{"formula": "gaseous PhCHO", "case": "name: benzaldehyde", "xc": "binary-encounter-Bethe (BEB) theory on G0W0 levels//ωB97X-D3(BJ)", "remark": "not checked against measurements", "electron energy at the peak of the ionization cross section [eV]": 77}
{"formula": "clean (110)-oriented InP surface", "case": "O atom (bonded to H and O, and to In of the surface) of intact adsorbed H2O2, θ = 0.68 nm⁻²", "xc": "HSE06 ΔSCF on r2SCAN+rVV10 geometries", "remark": "not checked against measurements; at best metastable, as a reacted form is lower; less sure, as electrons probably drifted into a level that the hole pulls down", "core-level O 1s binding-energy shift (relative to O bonded to H and O in gaseous H2O2) [eV]": -2.05}
{"formula": "a single Re adatom on bare AlN(10-10)", "xc": "transition-state theory on rev-vdW-DF2 with r2SCAN+rVV10's prefactor", "remark": "the same calculation in r2SCAN+rVV10 missed its lab check on barriers; assumes that the spin changes freely along the path; functionals disagree on its spin", "rate per path of hopping in the second easiest direction (25 °C) [s⁻¹]": 1.5e-18, "rate per path of hopping in the second easiest direction (100 °C) [s⁻¹]": 2.7e-12, "rate per path of hopping in the second easiest direction (250 °C) [s⁻¹]": 3.7e-05, "rate per path of hopping in the second easiest direction (400 °C) [s⁻¹]": 0.33}
{"formula": "α-quartz SiO2", "sg": "#154", "case": "Ge–F defect pair (Ge_Si–F_i), global-minimum configuration found for each charge state", "xc": "HSE06 hybrid DFT", "remark": "the supercell may bias an open shell's anisotropy; not checked against measurements", "transition level above the valence band top at a hydrostatic volume change of -1.5% (0/-1) [eV]": 1.765, "transition level above the valence band top at a hydrostatic volume change of +1.5% (0/-1) [eV]": 1.695, "transition level above the valence band top at -2% biaxial strain in the (001) plane (0/-1) [eV]": 1.945, "transition level above the valence band top at -1% strain under uniaxial stress along [100] in the most favourable orientation (0/-1) [eV]": 1.763, "transition level above the valence band top at +1% strain under uniaxial stress along [100] in the most favourable orientation (0/-1) [eV]": 1.663}
{"formula": "m-ZrO2", "case": "Au dopant on a Zr site, charge 0, spin 1/2, about C1 symmetry, nucleus: Zr with 7 O at 2.06 to 2.25 Å, 4.77 Å from the atom with the most spin", "xc": "r2SCAN on HSE06 geometries", "remark": "this charge is never the stable one", "quadrupole coupling eQVzz/h of ⁹¹Zr [MHz]": -31.9, "net spin on the atom (in its Voronoi cell) [electrons]": 0.001}
{"formula": "reaction Hf(cyclo[CCHCHCHCH])(Cp)* → Hf(cyclo[CCHCHCHCH])* + (Cp)* on Hf/N-terminated HfN(100)", "xc": "optB88-vdW//rev-vdW-DF2", "remark": "the same calculation in rev-vdW-DF2 missed its lab check; DFT didn't follow the whole path", "activation barrier from the adsorbed reactant [eV]": 1.25}
{"formula": "β-Si3N4(0001) with 6.0 NH2 and 6.0 NH per nm²", "case": "etch step (*N)2(*NH)Si(NH2) + HF(g) + HF(g) → (*N)(*NH)SiF(NH2) + *NH + HF(g) (HF breaking the Si-N back bond (to *N), with a second HF as the proton's relay), 1.50 nm² cell", "xc": "HSE06-D3(BJ)//r2SCAN+rVV10", "remark": "r2SCAN+rVV10 missed its lab check on barriers; a higher saddle may lie on the way; the saddle covers only a later part of the step", "activation barrier (from the adsorbed state) [eV]": 1.95, "transition-state energy (relative to the separated reactants) [eV]": 0.51}
{"formula": "pristine (111) facet of Ir", "case": "ordered monolayer of the thiol C6HF5S (R-SH → RS* + ½ H2, R = pentafluorophenyl), 3.93 molecules/nm², 2 per cell", "xc": "rev-vdW-DF2", "remark": "this kind of calculation missed its lab check; such tilts were far too large", "mean tilt of the tails from the surface normal [degrees]": 31}
{"formula": "BeO in the flat-layer P6_3/mmc-type hexagonal structure (planarity imposed), 50% of cation sites occupied by Mg", "case": "zero pressure, one Be24Mg24O48 SQS", "xc": "r2SCAN+rVV10", "remark": "not checked against measurements", "lattice constant a [Å]": 3.097, "lattice constant c [Å]": 4.416}
{"formula": "Ge(111) with one F on each top Ge atom", "case": "etch step Cl2(g) → Cl (on its neighbour Ge) + Cl (on the site's own Ge), with the surface's Ge-Ge (the named bond) parted (the first reaction of Cl2 near the Ge-Ge back bond of (*Ge)2GeF2; once the site has reacted with 1 F2), lateral cell area of 1.25 nm²", "xc": "HSE06-D3(BJ)//r2SCAN+rVV10 with a ωB97M-V cluster correction", "remark": "r2SCAN+rVV10 missed its lab check on barriers; an adsorbed atom starts beneath the surface; another bond may react more easily", "activation barrier (from the adsorbed state) [eV]": 1.52, "transition-state energy (relative to the separated reactants) [eV]": 1.30, "reverse barrier [eV]": 2.79, "overall barrier (largest rise from any state to a later one) [eV]": 1.52}
{"formula": "reaction MoCp2Cl2* → Mo(cyclo[CCHCHCHCH])CpCl2* + H* on Mo(110) precovered with 14.3 Zn per nm²", "case": "simulation cell of 1.75 nm² in the surface plane", "xc": "rev-vdW-DF2", "remark": "this method missed its lab check on clean surfaces' barriers; the barrier may be too high, as the path starts above the reactants' lowest state", "activation barrier from the adsorbed reactant [eV]": 1.18, "energy of the transition state relative to the gas-phase reactant [eV]": -0.04}
{"formula": "bare Si(100) with asymmetric dimers in a p(2×2) arrangement", "case": "reaction MoO2Cl* → MoO2* + Cl* (further dissociation; following MoO2Cl2 → MoO2Cl* + Cl*; the grafted Mo is bonded to one Si of the surface), 1.18 nm² slab cell", "xc": "r2SCAN+rVV10", "remark": "its electronic state is in doubt; other bonds change too; the saddle covers only part of the step", "zero-point correction to the activation barrier (from the start of the path) [eV]": -0.02}
{"formula": "Hf0.5Zr0.5O2:Sc (Pca2₁, 12.5% cation-site substitution, 3.12% of O sites vacant for charge balance)", "case": "ε = +2% (biaxial), (001) film, Hf14Zr14Sc4O62 SQS supercell, uniform P reversal along the tetragonal-mediated path", "xc": "r2SCAN+rVV10", "remark": "the tetragonal structure is distorted", "volume per cation site (at the transition state) [Å³]": 34.44, "computed band gap (at the transition state) [eV]": 4.29}
{"formula": "cubic Y2O3", "sg": "Ia-3", "case": "interstitial H next to interstitial H, charge -1, spin 1/2, about C3 symmetry, nucleus: Y with 6 O at 2.29 Å and 1 H at 2.49 Å, 2.49 Å from the atom with the most spin", "xc": "r2SCAN on HSE06 geometries", "remark": "this charge is never the stable one", "net spin on the atom (in its Voronoi cell) [electrons]": 0.001}
{"formula": "oxygen interstitial defect in a-Ga-Zn-O, Ga/Zn = 1/5", "case": "at a site where it rests at charge 0 as a peroxide ion, with O bonded to Ga at 1.93 Å, Zn at 2.03 Å, Zn at 2.18 Å, and O bonded to Zn at 2.07 Å, Ga at 2.25 Å, Fermi level at the conduction band minimum, against ½O2", "xc": "HSE06 hybrid DFT", "remark": "a learned potential made the glass; not checked against measurements, and a related check on crystals missed; a single hole may be bound too weakly; one site in one model; includes a lasting rearrangement of the glass", "formation energy (charge -1) [eV]": 0.05}
{"formula": "gas-phase protolysis Rh(EtCp)(cod) + N2H4 → Rh(NH2NH)(cod) + EtCpH", "case": "EtCpH: 1-ethylcyclopentadiene, cod: 1,5-cyclooctadiene", "xc": "ωB97X-D3(BJ)", "Rh-N distance (new bond in the first product) [Å]": 1.99, "Rh-N Mayer bond order (new bond in the first product)": 1.17, "Hirshfeld charge on the Rh in the first product [e]": 0.28, "H-C distance (new bond in the second product) [Å]": 1.11, "H-C Mayer bond order (new bond in the second product)": 0.92}
{"formula": "Ga2O3 with an amorphous structure", "case": "O atom (bonded to 3 Ga; 3.06 Å from the defect) at interstitial H (charge -1; as H on metal; nearest metals Ga at 1.6 Å, Ga at 1.9 Å, Ga at 2.9 Å, Ga at 3.0 Å and Ga at 3.4 Å)", "xc": "r2SCAN meta-GGA", "remark": "not checked against measurements; a learned potential made the glass; usually not the lowest form at this charge; includes a lasting rearrangement of the glass; without the cell's charged background, about 0.2 eV higher per unit of positive charge; with the core hole its sign may differ", "initial-state O 1s binding-energy shift (relative to its element's mean in the defect-free film) [eV]": 0.34, "initial-state O 1s binding-energy shift (relative to the same atom without the defect) [eV]": -0.25}
{"formula": "a-HfO2 on a-In3GaZn2O8", "case": "O atom (bonded to 1 H at 0.96 Å, 1 Zn at 2.04 Å, 1 Hf at 2.16 Å and 1 In at 2.28 Å; bonded to the added H; 1.2 Å into the amorphous In3GaZn2O8 from the interface) at an O vacancy with added NH (charge +2; 0.4 Å into the amorphous In3GaZn2O8 from the interface) in a stack", "xc": "HSE06 hybrid DFT", "remark": "one small model of the interface; includes a wider rearrangement of the stack; the passivant doesn't stay bonded at the defect; a lower structure may be missing", "intrinsic-atomic-orbital (IAO) charge of O (ground state) [e]": -0.85}
{"formula": "subsurface N_i in NiAl(100) (Al termination)", "case": "N coverage 10.6 atoms/nm² (7 per cell), most weakly bound atom at its most stable site 2.15–4.3 Å below the surface, the rest staying adsorbed", "xc": "r2SCAN+rVV10 on rescaled rev-vdW-DF2 geometries", "remark": "the same calculation in rev-vdW-DF2 missed its lab check on pure metals", "energy relative to N on the surface [eV]": 3.00}
{"formula": "single Hf adatom on clean ZrN(100)", "xc": "RPBE", "remark": "the same calculation in r2SCAN+rVV10 missed its lab check on metal adatoms; the program warned about an electronic state", "adsorption energy from the free atom (negative if bound) [eV]": -3.354}
{"formula": "the reaction Cu(hfac)(cod)* → Cu(cyclo[CCH2CH2CHCHCH2CH2CH])(hfac)* + H* on Al/Cu-terminated θ-CuAl2(101)", "case": "cod: 1,5-cyclooctadiene, hfac: hexafluoroacetylacetonate", "xc": "harmonic transition-state theory on optB88-vdW//rev-vdW-DF2", "remark": "the same calculation in rev-vdW-DF2 missed its lab check on barriers; the surface itself rearranges; it probably has a faster way to split", "log10 of the forward rate constant in s⁻¹ (200 °C)": -0.9, "log10 of the forward rate constant in s⁻¹ (300 °C)": 1.6, "log10 of the forward rate constant in s⁻¹ (400 °C)": 3.3, "log10 of the backward rate constant in s⁻¹ (300 °C, per site at unit coverages)": 1.7, "log10 of the reaction probability per collision from the gas (300 °C)": 0.0}
{"formula": "hydroxylated anatase TiO2(001), OH_t density = 4.7 nm⁻² (t = terminal)", "case": "reaction O-Ti(NMe2)3* → O-Ti(NMe2)(NMeCH2)* + HNMe2 (hydrogen transfer between ligands; following O-H* + Ti(NMe2)4 → O-Ti(NMe2)3* + HNMe2; the grafted Ti is bonded to one O of the surface), 1.28 nm² slab cell", "xc": "rev-vdW-DF2//r2SCAN+rVV10", "remark": "not checked against measurements; the path ends above the lowest product, and the step's own rise may be far lower; the starting surface has a lower form", "overall barrier (largest rise from any state to a later one, desorption included) [eV]": 2.40}
{"formula": "the transition state of the gas-phase oxidative addition Rh(EtCp)(CO) + HF → RhH(EtCp)F(CO)", "case": "singlet path", "xc": "ωB97X-D3(BJ)", "magnitude of the imaginary frequency [cm-1]": 1113, "total Hirshfeld charge on the first reactant's atoms [e]": 0.25}
{"formula": "Zn_Al defect near the interface between amorphous Al2O3 and the amorphous InGa3Zn2O8 beneath it", "case": "d = 2.0 Å from interface 2 into a-Al2O3, local coordination 4 × O", "xc": "HSE06 hybrid DFT", "remark": "one site in one model; a metastable level; involves a charge at which the stack's own anions bond to each other; not converged with the cell's size; this method missed its lab check", "transition level above valence band of amorphous InGa3Zn2O8 (+1/0) [eV]": 1.65, "transition level below conduction band of amorphous InGa3Zn2O8 (+1/0) [eV]": 1.21, "transition level above valence band of amorphous Al2O3 (+1/0) [eV]": 1.31, "transition level below conduction band of amorphous Al2O3 (+1/0) [eV]": 4.13}
{"formula": "monoclinic HfO2", "case": "Mg–H defect pair (Mg_Hf–H_i), spin-polarized, total moment 0 μB at charge state +1 and 1 μB at charge state 0", "xc": "r2SCAN meta-GGA", "remark": "one charge is never the lowest (negative U); one vibration describes it poorly; the host also self-traps holes; from an extrapolated curve; such barriers missed their lab check, and real ones can be far lower", "classical capture barrier from the configuration-coordinate curves (hole capture at charge 0) [eV]": 0.59, "Marcus capture barrier (hole capture at charge 0) [eV]": 0.64}
{"formula": "Mo2C", "sg": "Pbcn", "case": "Ti on Mo's site", "xc": "r2SCAN meta-GGA", "Bader charge of Ti [e]": 1.48, "magnetic moment of Ti [μB]": 0, "relaxation volume [Å³]": 0.0, "shortest Ti-C distance [Å]": 2.10}
{"formula": "ZnTe", "case": "In dopant on a Zn site, defect charge +1, concentration 1e20 cm⁻³, carrier-phonon scattering not included", "xc": "r2SCAN + T-matrix and Boltzmann transport", "remark": "this method missed its lab check on dopants that give free carriers; the defect's scattering is probably a little low; the change in the bonds probably reaches beyond the atoms calculated", "lattice thermal conductivity at 200 K [W/(m K)]": 24.1, "lattice thermal conductivity at 400 K [W/(m K)]": 11.6, "lattice thermal conductivity at 600 K [W/(m K)]": 7.20}
{"formula": "Σ59 (553)[1-10] symmetric tilt grain boundary in fcc Cu", "case": "uniaxial strain normal to the GB at 0 K (transverse lattice clamped), 50-site bicrystal supercell, 2.5 Å minimum lateral extent, 12 Å between boundaries", "xc": "r2SCAN meta-GGA", "remark": "not checked against measurements; the boundary gave way in part first, so it may depend much on the loading steps", "change in the ideal tensile strength from the perfect crystal's (that being pulled the same way in its smallest cell) [%]": -47.3}
{"formula": "(OH + H)/GaAs(110) at full coverage (one OH atop each surface Ga, one H atop each surface As)", "case": "band of the Ga-O stretch of OH bonded to Ga (5 modes per cell) at the reacting site before the step O-H* + MoO2Cl2 → O-MoO2Cl* + HCl, lateral cell size 1.4 nm²", "xc": "rev-vdW-DF2", "mean length of the stretching bonds [Å]": 1.837}
{"formula": "a free-standing (001) film of 6 cation layers cut from monoclinic (P21/c) Hf0.5Zr0.5O2", "case": "Hf and Zr in alternate planes, 2×1 cell, bare, doped with 2 Y for Hf and 1 O vacancy per 53 Å² cell, dopants in the middle layers", "xc": "r2SCAN+rVV10", "remark": "not checked against measurements", "mean change on doping in the bond vectors of cation layer 1 (counted from the face with the higher vacuum level before doping) [Å]": 0.23, "mean change on doping in the bond vectors of cation layer 2 (counted from the face with the higher vacuum level before doping) [Å]": 0.30, "mean change on doping in the bond vectors of cation layer 3 (counted from the face with the higher vacuum level before doping) [Å]": 0.46, "mean change on doping in the bond vectors of cation layer 4 (counted from the face with the higher vacuum level before doping) [Å]": 0.25, "mean change on doping in the bond vectors of cation layer 5 (counted from the face with the higher vacuum level before doping) [Å]": 0.08, "mean change on doping in the bond vectors of cation layer 6 (counted from the face with the higher vacuum level before doping) [Å]": 0.04}
{"formula": "amorphous In-Zn-O with In:Zn = 2:1", "case": "O atom (neighbours In at 2.05 Å (which has 5 O), In at 2.13 Å (4 O), In at 2.19 Å (5 O); 3.24 Å from the defect) at an O vacancy (charge 0; the missing O was bonded to 3 In and 1 Zn; nearest metals In at 2.0 Å, In at 2.1 Å, In at 2.5 Å, Zn at 2.8 Å and In at 3.0 Å), broadened by 1 eV, energy scale aligned to the experimental peak of ZnO", "xc": "LAK with a full core hole on r2SCAN geometries", "remark": "such values missed their lab check; a learned potential made the glass; it may ionize in a larger cell", "onset of the O K-edge absorption (where the cross-section reaches 0.25 Mb) [eV]": 530.61, "centroid of the O K-edge absorption (over 528 to 548 eV) [eV]": 538.14, "peak energy of the O K-edge absorption (1st of 2 peaks) [eV]": 532.6, "peak energy of the O K-edge absorption (2nd of 2 peaks) [eV]": 535.0}
{"formula": "an NbOI2-type monolayer of NbOCl2", "case": "at +4% strain along the halogen-bridged axis with the other axis held, relaxed from a polar start", "xc": "r2SCAN+rVV10", "remark": "not checked against measurements", "shortest Nb-O distance (Nb with 6 neighbors) [Å]": 1.82, "longest Nb-O distance (Nb with 6 neighbors) [Å]": 2.05, "shortest Nb-Cl distance (Nb with 6 neighbors) [Å]": 2.45, "longest Nb-Cl distance (Nb with 6 neighbors) [Å]": 2.56}